Simulation summary

## MnIr5 (space group Cmmm, #65)
BEEF-vdW results
theoretical band gap: 0.00 eV

## MgZrCo4 (space group F-43m, #216)
DFT (PBEsol) results
compression modulus: 170 GPa